First-principles data

According to PBEsol on HSE06 geometries, the complex formed by a titanium-on-hafnium substitution and interstitial hydrogen in polar orthorhombic hafnium dioxide (Pca2<sub>1</sub>, no. 29) (charge -3, spin 1, about C1 symmetry, nucleus: Hf with 7 O at 2.06 to 2.23 Å, 3.37 Å from the atom with the most spin) (remark: hardly checked against measurements for such a metal; the electron may be partly the host's own; the isotropic part lacks core polarization) has a ¹⁷⁷Hf isotropic hyperfine parameter a<sub>iso</sub> of 3.51 MHz and a ¹⁷⁷Hf anisotropic hyperfine parameter b (A∥ = a + 2b) of 0.16 MHz.